First-principles data

crystal; symmetry; case; functional; result
CsWN2F; P4/mmm; -; PET-MAD-S 1.6 (machine-learned potential); bulk modulus 143 GPa
Na2ClBr; R-3m; -; DFT (PBEsol); bulk modulus 24 GPa
PbCdSSe; R3m; (0001) biaxial strain, ε = +3%; r²SCAN+rVV10; "lattice constant a 4.138 Å; lattice constant c 20.56 Å; density 7.034 g/cm³; mean distance to the nearest neighbour 2.847 Å; shortest distance from Pb to its first shell of neighbours 3.029 Å; longest distance from Pb to its first shell of neighbours 3.108 Å"
Ge5Si7; Cm; (001) biaxial strain, ε = -0.5%; GLLB-SC; computed smallest direct gap 1.048 eV
ZrWS8; P422; -; PET-OMat-S (machine-learned potential); "shear modulus (Hill average) 52.12 GPa; Young's modulus (Hill average) 122.5 GPa; elastic constant C11 158.6 GPa; elastic constant C12 23.80 GPa; elastic constant C13 14.29 GPa; elastic constant C33 144.4 GPa"
wurtzite cadmium(II) selenide; -; (0001) biaxial strain, ε = -1.2%; bond-order (force field); "energy relative to the unstrained cell 2.546 meV/atom; mean in-plane stress, positive in tension -1.279 GPa"
InAuSb2; P3m1; -; DFT (PBE); volume 33 Å³ per atom
AlGaN2; P3m1; -; MACE-MPA-0 (machine-learned potential); volume 11 Å³ per atom
RuNb3O8; Immm; -; DFT (PBEsol); formation energy -2.4 eV per atom
InAlPSb; Pmm2; -; DFT (PBE); "density 4.373 g/cm³; mean distance to the nearest neighbour 2.550 Å; lattice constant a 4.245 Å; lattice constant b 4.322 Å; lattice constant c 6.097 Å; mean distance from the Al site to its 4 nearest neighbours 2.561 Å"
ordered NaMnP0.5As0.5; P4mm; antiferromagnetic order between adjacent (110) planes; DFT (r2SCAN); magnetic moment 0.0 μB per atom
stannite-type CNTS; -; -; DFT (PBEsol); "density of states within about 0.2 eV of the Fermi level 0.701 states/eV per atom; spin polarisation near the Fermi level -15.57 %; largest spin moment on one atom 0.396 μB"